Cu<sub>2</sub>HgSiTe<sub>2</sub>S<sub>2</sub> [C2] by r2SCAN + spin-orbit coupling (remark: The undoped crystal's own electrons and holes change the coefficient by 10 μV/K or more up to 10¹⁸ per cm³ at 600 K and up to 10¹⁹ at 900 K, and the second set's often at heavier doping and lower temperature too. Those values, of which some even have their sign reversed, hang on the gap, and on giving electrons and holes the same relaxation time. r2SCAN usually makes a gap too narrow. HSE06 gives these bands a gap of 0.96 eV) → undoped thermopower S at 300 K with relaxation time inversely proportional to the DOS -572 μV/K, undoped thermopower S at 600 K with relaxation time inversely proportional to the DOS -298 μV/K, undoped thermopower S at 900 K with relaxation time inversely proportional to the DOS -202 μV/K
SrCaFe(PO4)2 [P-1], at 600 K by r2SCAN+U → median mean free path of heat carriers 7.7 nm, median group velocity of heat-carrying phonons 2.8 km/s, median lifetime of the phonons responsible for heat conduction 2.6 ps